DFT results

InNS$_{2}$Zn$_{2}$ (Imm2, #44) (temperature: 300) was studied in r2SCAN+rVV10, where its lattice thermal conductivity κ$_{L}$ in the c direction at 300 K from the phonon BTE with the r2SCAN functional equals 17.74 W m⁻¹ K⁻¹. Sb$_{2}$SnTe$_{4}$ (R3m, #160) was studied in HSE06 hybrid DFT, where its theoretical band gap E$_{g}$ equals 0.00 eV.